Within r2SCAN0, HgCl₂ (mercury chloride) in Pnma, #62 is found to have a computed Eg (direct) of 5.28 eV. In the lab, it shows a band gap of 4.4 eV.